compound; space group; theory; ΔE_f [eV atom⁻¹]
ZnMg3; P6_3/mmc, #194; r2SCAN meta-GGA; -0.03
SnAs2S; Pmn2_1, #31; r²SCAN+rVV10; -0.25
TaAlO4; P2/c, #13; DFT (PBEsol); -2.99
Li2NaSF; P4/mmm, #123; HSE06+D3; -2.00